Simulation summary

1. Ti6PdBi (Pm-3), Pb substituting for Bi, 1 in 4: LDA (remark: doubtful: it includes the strain energy of another functional's geometry) substitution energy 0.26 eV
2. Cs2OsCl5Br (I4mm), (100) surface, 14.6 Å film: SevenNet-l3i5 (machine-learned potential) surface energy 0.06 J/m2
3. RbCaBrI2 (P2_1/m): PBEsol mean electron effective mass 0.72 m_e
4. La2ScPt4Ga3 (P-4m2), neutral C_i, supercell size: 30 atoms, reference: pure elements: PET-OMAD-S (machine-learned potential) formation energy 1.33 eV